Computed values

crystal	symmetry	system	method	computed band gap [eV]
Al4P3As	Amm2	-4.5% biaxial strain in the (010) plane, other dimensions held	SCAN0	2.43